Computed values

Q: What does r2SCAN give for Cu2CdSiTe2S2 in Fmm2?
A: The volume per atom is 23.3 Å^3/atom.

Q: What does r2SCAN give for Cs2PdAs2 in Cmcm?
A: The net magnetic moment μ is 0.00 Bohr magnetons per atom.

Task: estimate the r2SCAN result for Hg3ZnS4 in P-43m.
Answer: bulk elastic modulus 63 GPa

Q: What does r²SCAN+rVV10 give for InGaAs2 in I-42d?
A: The formation energy from the elements is -0.39 eV/atom.

Task: estimate the r2SCAN result for BaAu3Ga2 in Cmcm.
Answer: crystal density 10.90 g cm⁻³, formation energy ΔE_cp relative to the most competing phases -16 meV atom⁻¹, cohesive energy 3.59 eV/atom and electronic density of states at the Fermi level N(E_F) 0.47 per eV per atom

Q: What does r2SCAN give for MgGa in I41/a?
A: The bulk elastic modulus is 57 GPa.

Task: estimate the RPBE result for the (1 0 0) surface plane of Zr5Si2Te2 in Cmce.
Answer: energy of hydrogen adsorption with the revised Perdew–Burke–Ernzerhof (RPBE) functional -0.51 eV

Q: What does r2SCAN give for the (0 0 1) surface plane of Sc4Ni3Rh in Pmmm (no spin)?
A: The surface energy per unit area is 1.47 J/m^2.